Simulation summary

Within DFT (PBE), the platinum boride Pt9B (R3m) is found to have a net magnetic moment of 0.00 μB per atom. the europium chromium boride EuCr2B6 (Immm) was studied in DFT (PBE), where its net magnetic moment equals 0.00 μB per atom. Measurements on GdNi5 (CaCu5 type, P6/mmm) find a saturation moment per atom of 1.02 μB (1.4 K). intermetallic GdNi5 (F-43m) was studied in r2SCAN meta-GGA, where its net magnetic moment equals 0.76 μB per atom. LaKTeS (R-3m) was studied in r2SCAN+rVV10, where its net magnetic moment equals 0.00 μB per atom. Tm6C2O5 (R-3m) was studied in r2SCAN meta-GGA (remark: 4f moments left out), where its net magnetic moment equals 0.00 μB per atom. Ca2NI (P6_3/mmc) was studied in HSE06 hybrid DFT, where its net magnetic moment equals 0.00 μB per atom. Within r2SCAN meta-GGA, NaNbO2F2 (P21/c) is found to have a net magnetic moment of 0.00 μB per atom. Within r2SCAN meta-GGA, rubidium tetrabromoaurate (P2_1/c) is found to have a net magnetic moment of 0.00 μB per atom. Within r2SCAN meta-GGA, Ca2N2(CN2) (C2/m) is found to have a net magnetic moment of 0.00 μB per atom. the silver niobium selenide Ag3NbSe4 (P-43m) was studied in DFT (PBE), where its net magnetic moment equals 0.00 μB per atom. BiCaO2Cl (I4mm) was studied in HSE06+D3, where its net magnetic moment equals 0.00 μB per atom. Rb2Ag2GeSe4 (Ibam) was studied in r2SCAN+rVV10, where its net magnetic moment equals 0.00 μB per atom. PaCo2Be2 (I4/mmm) was studied in DFT (PBE), where its net magnetic moment equals 0.00 μB per atom. Within r2SCAN+U, K2FeBr4 (P-1) (remark: the magnetic order is undecided) is found to have a net magnetic moment of 0.00 μB per atom. the gadolinium palladium antimonide GdPdSb (P6_3mc) was studied in DFT (PBE), where its net magnetic moment equals 2.33 μB per atom. intermetallic SrAg2Sn2 (I4/mmm) was studied in DFT (PBE), where its net magnetic moment equals 0.00 μB per atom. TaNi4Be2 (P42/mnm) was studied in r2SCAN meta-GGA, where its net magnetic moment equals 0.00 μB per atom. Within DFT (PBE), the hafnium rhenium silicide HfReSi (P-62m) is found to have a net magnetic moment of 0.00 μB per atom. TiFeOsSi (F-43m) was studied in r2SCAN meta-GGA, where its net magnetic moment equals 0.00 μB per atom. Within r2SCAN meta-GGA, V2MnSrNa2O8 (P2_1/c) (remark: the magnetic order is undecided) is found to have a net magnetic moment of 0.36 μB per atom. ilmenite CdTiO3 (R-3) was studied in r2SCAN meta-GGA, where its net magnetic moment equals 0.00 μB per atom. Within r2SCAN meta-GGA, the strontium zinc germanide SrZnGe (P6_3/mmc) is found to have a net magnetic moment of 0.00 μB per atom. the lithium silicide Li2Si (R-3m) was studied in DFT (PBE), where its net magnetic moment equals 0.00 μB per atom. Within DFT (PBE), the lutetium platinum silicide LuPtSi (P-62m) is found to have a net magnetic moment of 0.00 μB per atom. Within r2SCAN+U, Fe3(PO4)2Cl3 (P-1) is found to have a net magnetic moment of 0.00 μB per atom. Within r2SCAN+rVV10, BiGeTaO6 (Pc) is found to have a net magnetic moment of 0.00 μB per atom. Within r2SCAN+U, α-cadmium chromate is found to have a net magnetic moment of 0.00 μB per atom. the nickel cobalt iron sulfide Ni4CoFe4S8 (F-43m) was studied in DFT (PBE), where its net magnetic moment equals 0.00 μB per atom. Within r2SCAN meta-GGA, Hf2GeSiSe2 (P4/nmm) is found to have a net magnetic moment of 0.00 μB per atom. the sodium lithium copper sulfide NaLiCu2S2 (P-42m) was studied in HSE06 hybrid DFT, where its net magnetic moment equals 0.00 μB per atom. Within DFT (PBEsol), the calcium copper oxide Ca2Cu3O6 (C2/m) is found to have a net magnetic moment of 0.00 μB per atom. Within r2SCAN+U, NaMnF5 (Immm) is found to have a net magnetic moment of 0.00 μB per atom.